Calculated properties

crystal, symmetry, case, theory, remark, result, experiment
ordered MgS0.5Se0.5, P-4m2, +1% [110] uniaxial strain, WC, -, V/N 24.3 Å3/atom, -
AlB3N4, P-4m2, +3% biaxial strain in the (110) plane, GFN1-xTB (tight binding), doubtful, electron band mass 1.85 m_e, -
Ta5WN6 (tantalum tungsten nitride), Pmm2, -, DFT-PBEsol, -, formation energy from the elements -1.17 eV atom⁻¹, -
Cs2CdPbBr6 (cesium cadmium lead bromide), Fm-3m, -1% biaxial strain parallel to (001), PET-OMat-S (machine-learned potential), -, V/N 38.6 Å3/atom, -
La4N2Se3, Pnnm, -, DFT-PBE, -, lowest optical-branch frequency at the BZ center (negative for an imaginary mode) 34.04 1/cm, -
Cd2SSe, P-4m2, +1.5% biaxial strain in the (001) plane, DFT-PBEsol, -, cell parameter a 4.278 Å; c-axis lattice parameter 5.827 Å; crystal density 5.230 g/cm3; mean nearest-neighbour (NN) spacing 2.568 Å; shortest center-to-vertex distance in the S coordination polyhedron 2.547 Å; first-shell S bond distance (max.) 2.547 Å, -
ordered Bi2Se0.5Te2.5, -, "isolated sheet, +3.6% in-plane uniaxial strain perpendicular to the shortest lattice vector, other dimensions fixed", DFT-PBE, -, CBM depth below vacuum 4.77 eV, -
tantalum disulphide (TaS2), -, "isolated sheet, under an in-plane biaxial strain of +3%", PET-MAD-S 1.6 (machine-learned potential), -, lowest optical-branch frequency at the BZ center (negative for an imaginary mode) 207.4 1/cm, -
Mn-Fe-Pt compound MnFePt, Fmm2, -4.5% [001] uniaxial strain, DFT-PBE, -, first-shell Fe bond distance (max.) 2.747 Å; average transverse strain 1.956 %, -
wurtzite AlN, P63mc, -, DFT-r2SCAN, -, single-crystal elastic constant C13 105.8 GPa; single-crystal elastic constant C33 387.1 GPa; single-crystal elastic constant C44 124.4 GPa; ν_VRH 0.239; Vickers hardness predicted by an empirical model 20.23 GPa; longitudinal wave speed cL in a polycrystal 10.92 km/s, "C13 = 100 GPa (wurtzite, 300 K), C33 = 395 GPa (hexagonal, single crystal, 298 K), C44 = 118 GPa, Poisson's ratio = 0.238 (ceramic, hot pressed, 1% porosity), Knoop hardness = 1230 kgf/mm² (100 g load), longitudinal speed of sound = 11 km/s"
AuCuSb (gold copper antimonide), Pmm2, -0.5% biaxial strain parallel to (001), DFT-PBEsol, -, cell parameter a 4.031 Å; b lattice parameter 4.189 Å; c-axis lattice parameter 6.485 Å; crystal density 11.59 g/cm3; mean nearest-neighbour (NN) spacing 2.673 Å; shortest center-to-vertex distance in the Au coordination polyhedron 2.624 Å, -
YSc3InN5, Imm2, at 15 GPa, DFT-PBEsol, -, V/N 11.3 Å3/atom, -
Co-Cu compound CoCu, R-3m, -, DFT-r2SCAN, -, electronic density of states near the Fermi level (within about 0.2 eV) 0.539 states/eV per atom; Fermi-surface average of vF 5.302 10⁵ m/s; spin polarization near EF -48.85 %; largest local magnetic moment (spin contribution) 1.852 μB, -
chalcopyrite magnesium silicon nitride, -, -, DFT-PBEsol, -, V/N 10.6 Å3/atom, -
kieserite-type H2MgO5Se, -, -, DFT-PBEsol, -, formation energy from the elements -1.39 eV atom⁻¹, H2MgO5Se (phase not stated): formation enthalpy = -1294.4 kJ/mol (298 K)
cubic lanthanum aluminium oxide, Pm-3m, "(111) biaxial strain, ε∥ = +2%, ε⊥ = 0", PBE+D4, -, electron band mass 0.59 m_e, -